* AlN(0001) with 1.0 × 10¹⁴ HCl/cm² adsorbed on an initial termination of 75% Al–OH and 25% Al–H$_2$O, 1.00 nm² cell: r²SCAN+rVV10 (remark: a rebuilt layer, which a real surface needn't reach; the polar slab has an unscreened field; the starting surface has a lower form) valence band maximum of the slab's upper half relative to vacuum -7.30 eV, LUMO level of the upper half of the slab relative to vacuum -2.45 eV
* F-adsorbed Si(111) (θ = 10.4 F/nm², clean starting surface: 2×2 with adatoms and rest atoms), 1.53 nm² cell: r²SCAN+rVV10 (remark: a rebuilt layer, which a real surface needn't reach; this method missed its lab check on level shifts) valence band maximum of the slab's upper half relative to vacuum -6.60 eV, LUMO level of the upper half of the slab relative to vacuum -5.42 eV
* hydroxylated rutile SnO2(110), with 4.7 terminal OH and 4.7 bridging OH per nm², after replacing 4.7 OH per nm² by Br, 1.29 nm² cell: HSE06//r²SCAN+rVV10 (remark: sensitive to the slab's thickness) valence band maximum of the slab's upper half relative to vacuum -6.39 eV, LUMO level of the upper half of the slab relative to vacuum -5.60 eV
* rearranged fluorinated hex-La$_2$O$_3$(0001) with F, F-substituted at 1.7 O per nm² (2 F per O), 1.20 nm² cell: HSE06//r²SCAN+rVV10 valence band maximum of the slab's upper half relative to vacuum -7.30 eV, LUMO level of the upper half of the slab relative to vacuum -1.00 eV
* rearranged form of bare monoclinic ZrO2(001), after replacing 8.4 O per nm² by S, 1.07 nm² cell: r²SCAN+rVV10 (remark: a rebuilt layer, which a real surface needn't reach) valence band maximum of the slab's upper half relative to vacuum -7.17 eV, LUMO level of the upper half of the slab relative to vacuum -5.03 eV
* H-terminated diamond(100)-(2×1), one H per dimer atom, after adsorption of 3.0 HCl per nm², 1.01 nm² cell: HSE06//r²SCAN+rVV10 (remark: a rebuilt layer, which a real surface needn't reach; r2SCAN+rVV10 missed its lab check on level shifts) valence band maximum of the slab's upper half relative to vacuum -5.62 eV, LUMO level of the upper half of the slab relative to vacuum -1.07 eV
* a-Si$_2$N$_2$O bearing 1.7 NH$_2$, 3.4 OH and 3.4 NH nm⁻², after adsorption of 5.1 HF nm⁻², 1.18 nm² cell: HSE06//r²SCAN+rVV10 (remark: a rebuilt layer, which a real surface needn't reach; one patch of a glass that a learned potential made; the starting surface has a lower form) valence band maximum of the slab's upper half relative to vacuum -6.67 eV, LUMO level of the upper half of the slab relative to vacuum -0.91 eV
* hydroxylated bixbyite Y$_2$O$_3$ (111) slab, 3.1 bridging OH per nm², 0.5 OH per nm² replaced by Br, 1.94 nm² cell: HSE06//r²SCAN+rVV10 valence band maximum of the slab's upper half relative to vacuum -6.18 eV, LUMO level of the upper half of the slab relative to vacuum -1.26 eV
* monolayer H-terminated Ge(110) (one H per top Ge atom) after adsorbing 0.7 HCl molecules per nm², 1.36 nm² cell: HSE06//r²SCAN+rVV10 (remark: a rebuilt layer, which a real surface needn't reach; r2SCAN+rVV10 missed its lab check on level shifts) valence band maximum of the slab's upper half relative to vacuum -4.88 eV, LUMO level of the upper half of the slab relative to vacuum -3.45 eV
* tetragonal SrTiO$_3$(001) with SrO termination, initially bare, after exchange of 5.0 O/nm², each for 2 Cl, 1.21 nm² cell: HSE06//r²SCAN+rVV10 (remark: a rebuilt layer, which a real surface needn't reach) valence band maximum of the slab's upper half relative to vacuum -7.36 eV, LUMO level of the upper half of the slab relative to vacuum -4.16 eV
* α-quartz SiO2(10-10) with 7.6 vicinal silanols per nm², after adsorbing 3.1 HF per nm², 1.31 nm² cell: r²SCAN+rVV10 valence band maximum of the slab's upper half relative to vacuum -7.91 eV, LUMO level of the upper half of the slab relative to vacuum -1.16 eV
* GaN(10$\bar{1}$0) carrying 2.0 × 10¹⁴ HF cm⁻² on a termination of one OH per top Ga and one H per top N, 0.99 nm² cell: r²SCAN+rVV10 (remark: a rebuilt layer, which a real surface needn't reach) valence band maximum of the slab's upper half relative to vacuum -6.14 eV, LUMO level of the upper half of the slab relative to vacuum -3.27 eV
* originally adsorbate-free (001) facet of anatase TiO$_2$ after an uptake of 5.5 HBr per nm², 1.28 nm² cell: HSE06//r²SCAN+rVV10 (remark: a rebuilt layer, which a real surface needn't reach; the starting surface has a lower form) valence band maximum of the slab's upper half relative to vacuum -7.57 eV, LUMO level of the upper half of the slab relative to vacuum -5.47 eV
* In$_{0.5}$Ga$_{0.5}$As (110) surface, bare before adsorption, with 8.2 × 10¹⁴ Cl atoms/cm² adsorbed, 1.46 nm² cell: r²SCAN+rVV10 (remark: a rebuilt layer, which a real surface needn't reach; the alloy is an ordered stand-in; this method missed its lab check on level shifts) valence band maximum of the slab's upper half relative to vacuum -6.13 eV, LUMO level of the upper half of the slab relative to vacuum -5.15 eV
* fluorinated monoclinic HfO2(001), with 7.6 bridging F per nm², 1.05 nm² cell: HSE06//r²SCAN+rVV10 valence band maximum of the slab's upper half relative to vacuum -8.87 eV, LUMO level of the upper half of the slab relative to vacuum -2.90 eV